First-principles data

We ran DFT-PBEsol on the Cu_Ni defect (site 1 of 2) in CaNi4O8 (space group R-3m) (1 in every 8 substituted) (remark: doubtful) and found that its substitution energy is 0.9 eV.